Calculations on Ca26MgO27 (Fm-3m) (temperature: 300, doping: 20) with a constant relaxation time in r2SCAN yield a Seebeck coefficient at 300 K and an electron concentration of 10²⁰ cm⁻³ in the constant relaxation time approximation of -155 uV/K and a S (p-type, 10²⁰ cm⁻³, 300 K, constant τ) of 262 uV/K.